DFT results

Task: estimate the optB86b-vdW result for LaIrPb2 [Cmcm].
Answer: electronic density of states near the Fermi level (within about 0.2 eV) 0.577 states/eV per atom